Calculated properties

r2SCAN run on Cd31MnSe32 [P-1] (remark: the magnetic order is undecided) finished: net magnetic moment μ = 0.08 μB/atom
r2SCAN run on MgIrIn [Pmmm] finished: computed E_gap = 0.00 eV